DFT results

Al3Ga5Sb4As4 (Amm2, No. 38), +1.5% uniaxial strain along [100]
functional: r²SCAN
maximum first-shell bond length around antimony: 2.641 angstrom
average transverse strain: -0.343 %

Al3PAsSb (C222, No. 21)
functional: r²SCAN
maximum first-shell bond length around antimony: 2.622 angstrom

AlGaB2Sb4 (Pmm2, No. 25)
functional: r²SCAN
maximum first-shell bond length around antimony: 2.608 angstrom

LaY3Sb2Se2 (Pm), -1.5% biaxial strain in the (100) plane
functional: r²SCAN
maximum first-shell bond length around antimony: 3.135 angstrom
ε_zz (z normal to the (100) plane): 1.527 %

ScK2SbTe3S (Pm, No. 6), -1.2% uniaxial strain along [001]
functional: r²SCAN
maximum first-shell bond length around antimony: 3.202 angstrom
average transverse strain: 0.301 %

SbNbO4 (Cmc21, No. 36)
functional: HSE
maximum first-shell bond length around antimony: 2.184 angstrom

In3GaAs3Sb (Pm), +1.5% uniaxial strain along [001]
functional: r²SCAN
maximum first-shell bond length around antimony: 2.775 angstrom
average transverse strain: -0.398 %

AlInPSb (Pmm2, No. 25), at 3 GPa
functional: r²SCAN
maximum first-shell bond length around antimony: 2.733 angstrom
ΔV/V_0: -4.316 %

Ga3AlP2Sb2 (C2, No. 5), -2% biaxial strain in the (100) plane
functional: r²SCAN
maximum first-shell bond length around antimony: 2.629 angstrom
ε_zz (z normal to the (100) plane): 1.771 %

Ga2AlP2Sb (Cm, No. 8), -1% biaxial strain in the (100) plane
functional: r²SCAN
maximum first-shell bond length around antimony: 2.648 angstrom

B4P2AsSb (Amm2)
functional: r²SCAN
maximum first-shell bond length around antimony: 2.196 angstrom

ScSbO4 (Cmmm, No. 65), -1.6% uniaxial strain along [010]
functional: r²SCAN
maximum first-shell bond length around antimony: 2.025 angstrom
average transverse strain: 0.183 %